DFT results

r2SCAN+rVV10 run on Cd₃In₂Te₆ (R3) finished: flatness of the minimum-surface-energy crystal shape = 1, average surface energy of the equilibrium crystal shape = 0.44 J/m^2